Calculated properties

rhombohedral Lu4Ti3O12 (space group R-3), pressurized to 16 GPa by DFT-r2SCAN => volume 10.2 Å³ per atom